LDA run on Pd6Cu5Ge in Immm, neutral Cu vacancy (next to 8 Pd), 24-atom cell, from the pure elements (remark: doubtful: it includes the strain energy of another functional's geometry) finished: E_form = 1.3 eV